DFT results

ωB97M-V/SMD//B3LYP-D4 run on Ge-Ge scission by OH⁻(aq) (Ge model cluster: Ge(GeH3)(OH)2-GeH3), etchant at 1 mol/L, no additional explicit waters, associative path (remark: this method missed its lab check; with so few waters the separated reactants lie too high, so the etchant seems too reactive) finished: ΔGPC relative to isolated reactants (T = 25 °C) = -30.3 kJ mol⁻¹
ωB97M-V/SMD//B3LYP-D4 run on aqueous-phase reaction between HF2⁻ and SiH(OSiH3)2–OSiH3 (hydrogen silsesquioxane cluster model) that breaks the Si–O bond, 3 additional explicit H₂O, etchant at 1 mol L⁻¹, associative reaction path (remark: this method missed its lab check) finished: ΔGPC relative to isolated reactants (T = 25 °C) = 9.3 kJ mol⁻¹
LC-ωPBE-D3(BJ)/SMD//B3LYP-D4 run on aqueous cleavage of the Si-Sb bond of Si(OH)3-SbH2 (a cluster model of antimony-doped silicon) by water, in neat water with 3 additional explicit waters, associative route (remark: this method missed its lab check) finished: ΔGPC relative to isolated reactants (T = 25 °C) = -63.4 kJ mol⁻¹
ωB97M-V/SMD//B3LYP-D4 run on the aqueous cleavage of the Si-O bond of Si(NH2)(OH)2-OSiH3 (a cluster model of silicon oxynitride) by HF with H3O⁺, 3 further explicit waters, etchant at 1 mol/L, its parts already together, associative path (remark: this method missed its lab check) finished: ΔGPC relative to isolated reactants (T = 25 °C) = -37.4 kJ mol⁻¹